{"formula": "α-cristobalite SiO2(101) with 4.9 single silanols per nm²", "case": "band of the bend of CH bonded to two C and Hf (mixed with the C-C stretch of CH bonded to two C and Hf; the 4th highest in wavenumber of 6 such; 4 modes per cell) at the reacting site after the step O-H* + HfCp2Me2 → O-Hf(C5H5)2Me* + CH4, 1.6 nm² cell", "xc": "r²SCAN+rVV10", "remark": "the product may have lower forms", "share of the named motion in the band [%]": 54}